First-principles data

Task: estimate the HISS + transition-state theory with a kT/h prefactor result for a Si DB backed by three O atoms near the Si0.75Ge0.25(001)/SiO2 interface, Si0.75Ge0.25 strained to Si (3.6 Å into the amorphous SiO2 from interface 2, total charge 0, reaction: Si• + NH3 → Si-NH2 + H) (remark: one path at one site in one model; the bonds that change differ from those named; more than one step, with one saddle converged; the products have a lower arrangement; not checked against measurements).
Answer: log10 of the zero-point-corrected reverse rate per second (at 125 °C) 7.7 and log10 of the zero-point-corrected reverse rate per second (at 400 °C) 10.1

Q: What does HSE06 + transition-state theory with a kT/h prefactor give for the arsenic dangling bond with two Ga and one In back-bond neighbors near the interface between Al2O3 and In0.5Ga0.5As(110) (1.0 Å into the In0.5Ga0.5As from interface 1, the upper (110) face of In0.5Ga0.5As against Al2O3, total charge 0, reaction: among the atoms of As• + HF, a step that breaks As-H and forms As-H) (remark: one path at one site in one model; a more direct path may be much lower; not checked against measurements)?
A: The log10 of the zero-point-corrected reverse rate per second (at 125 °C) is -14.9 and the log10 of the zero-point-corrected reverse rate per second (at 400 °C) is -3.3.

Q: What does r2SCAN + transition-state theory with a kT/h prefactor give for an O vacancy near the interface of SiO2 on 4H-SiC, polar (0001)/(000-1) faces (3.1 Å into the amorphous SiO2 from interface 1, the Si face, (0001), of 4H-SiC against SiO2, total charge 0, reaction: Si-Si + NH3 → Si-NH2 + H-Si) (remark: one path at one site in one model; the bonds that change differ from those named; an end point may not be fully relaxed; the products have a lower arrangement; not checked against measurements)?
A: The log10 of the zero-point-corrected reverse rate per second (at 125 °C) is -13.0 and the log10 of the zero-point-corrected reverse rate per second (at 400 °C) is -2.2.

Q: What does HSE06 + transition-state theory with a kT/h prefactor give for a near-interface Si dangling bond backed by three Si, HfO2 on Si(001) (0.6 Å into the Si from interface 1, the upper (001) face of Si against HfO2, total charge 0, reaction: Si• + HCl → Si-Cl + H) (remark: one path at one site in one model; the bonds that change differ from those named; the released atom ends up bonded, not free; not checked against measurements)?
A: The log10 of the zero-point-corrected reverse rate per second (at 125 °C) is -4.8 and the log10 of the zero-point-corrected reverse rate per second (at 400 °C) is 2.7.